First-principles data

compound & symmetry & system & functional & remark & E$_{vac}$ − E$_F$ [eV] & measured \\
\hline
rock-salt AlAs & - & (0 0 1) surface plane, 10.6 Å film & PBE+D3(BJ) & - & 4.75 & - \\
B27 TiSi & - & (0 0 1) surface plane, 9.9 Å film & DFT-PBEsol & - & 4.14 & - \\
CrNb2CN2 & Imm2 & (010) surface, 6.5 Å film & DFT (r2SCAN) & - & 3.41 & - \\
InN & - & (110) thin film, about 8 Å thick, with Ga for the outermost In & PBE+D3(BJ) & - & 5.17 & - \\
TiVSi$_4$ & P2/c & (0 0 1) surface plane, 5.8 Å film & DFT (LDA) & - & 4.87 & - \\
LiAlSi & P4/nmm & (0 0 1) surface plane, 19.9 Å film & RPBE+D3 & - & 2.85 & - \\
CoSe & P63/mmc & (11-20) surface, 3.5 Å film & DFT-PBE & - & 4.45 & - \\
CoNiCu & I4mm & (110) surface, 5.3 Å film & DFT-PBEsol & - & 4.64 & - \\
ordered Ta$_{0.25}$Nb$_{0.75}$O$_2$ & Cmmm & (0 1 0) surface plane, 3.5 Å film & DFT-PBE & - & 5.48 & - \\
CoAl2 & I4/mmm & (001) surface, 4.1 Å film & DFT-PBEsol & - & 3.87 & - \\
rock-salt HfC & Fm-3m & (001) surface, 7.0 Å film & RPBE & - & 3.53 & HfC (Fm-3m): work function 3.4 eV \\
TaTiRu$_2$ & - & (110) thin film, about 9 Å thick & DFT (r2SCAN) & - & 4.67 & - \\
TiGeSi & Fdd2 & (0 1 0) surface plane, 10.7 Å film & DFT-PBEsol & - & 3.97 & - \\
CuZr2 & I4/mmm & (001) surface, 16.6 Å film & DFT (LDA) & - & 4.26 & - \\
Sc$_2$PCl$_2$I & - & selenium incorporated on the iodine sublattice ($\mathrm{Se_{I}}$) in a sheet, 1 in 4 & DFT-PBEsol & doubtful & 4.94 & - \\
NbC & - & (001) thin film, about 11 Å thick, with Hf for the outermost Nb & DFT-PBEsol & doubtful & 3.33 & - \\
La2Ni2In & P4/mbm & (100) surface, 7.5 Å film & DFT (r2SCAN) & - & 2.57 & - \\
TiNbO$_4$ & Cmmm & (1 0 0) surface plane, 6.6 Å film & DFT-PBEsol & - & 4.72 & - \\
VIrO$_4$ & Cmmm & (1 0 0) surface plane, 12.6 Å film & DFT (LDA) & - & 6.30 & - \\
TiCrSe$_2$ & P$\bar{3}$m1 & (11$\bar{2}$0) surface plane, 3.6 Å film & DFT-PBE & - & 4.18 & - \\
ordered FeGe$_{0.5}$Si$_{0.5}$ & P2$_1$ & (1 0 0) surface plane, 13.7 Å film & DFT-PBE & - & 4.41 & - \\
TaNbWC$_3$ & I4mm & (1 1 0) surface plane, 6.6 Å film & DFT-PBE & - & 3.79 & - \\
LaCu2Si2 & I4/mmm & (100) surface, 4.1 Å film & DFT (r2SCAN) & - & 3.73 & - \\
ZrSi2 & Cmcm & (001) surface, 9.1 Å film & PBE+rVV10L & - & 4.41 & ZrSi2 (Cmcm): work function 3.95 eV \\
RhCo & R-3m & (11-20) surface, 6.5 Å film & DFT (r2SCAN) & - & 4.40 & - \\
GdYGe$_2$ & Amm2 & (0 1 0) surface plane, 4.3 Å film & LDA+U & - & 3.95 & - \\
TaVH & Cm & (0 1 0) surface plane, 6.4 Å film & DFT-PBE & - & 3.72 & - \\
CuAl2-type Ta$_2$Ni & - & (1 0 1) surface plane, 3.8 Å film & DFT (LDA) & - & 4.52 & - \\
ordered Hf$_{0.5}$Zr$_{0.5}$N & P$\bar{6}$m2 & (11$\bar{2}$0) surface plane, 6.3 Å film & DFT-PBE & - & 3.77 & - \\
tetragonal MoSi$_2$ & - & (0 0 1) surface plane, 7.9 Å film & DFT (LDA) & - & 4.63 & MoSi2 (I4/mmm): work function 4.73 eV \\
CoNi2Cu & Pmm2 & (110) surface, 8.0 Å film & DFT-PBEsol & - & 5.14 & - \\
TaWMoS6 & - & sheet & DFT (r2SCAN) & - & 5.89 & - \\